Calculated properties

hydroxylated α-Al2O3(0001), with 5.1 terminal OH and 5.1 bridging OH per nm², etch step *Al + *OH + HF(g) → *Al-F + H2O(g) (HF turning OH into H2O), in-plane supercell area: 1.37 nm2 by transition-state theory on r²SCAN+rVV10 (remark: not checked against measurements; the products lie above the transition state) -> log10 of the surface reaction rate constant in s⁻¹ at 25 °C, from the adsorbed state 9.7, log10 of the surface reaction rate constant in s⁻¹ at 250 °C, from the adsorbed state 10.9, log10 of the surface reaction rate constant in s⁻¹ at 600 °C, from the adsorbed state 11.5
amorphous mixed oxide of indium, gallium and zinc in the atomic proportions 2:1:1, O atom (bonded to 2 In and 1 Ga; 4.00 Å from the defect) at an O vacancy (charge 0; the missing O was bonded to 1 In, 1 Ga and 1 Zn; nearest metals Ga at 1.5 Å, In at 1.7 Å, Zn at 2.0 Å, Ga at 3.1 Å and Zn at 3.5 Å) by DFT (r2SCAN) (remark: not checked against measurements; a learned potential made the glass; with the core hole its sign may differ) -> initial-state O 1s core-level binding energy shift relative to the O average in the defect-free film -0.30 eV, initial-state oxygen 1s core-electron binding energy minus that of the same atom without the defect -0.08 eV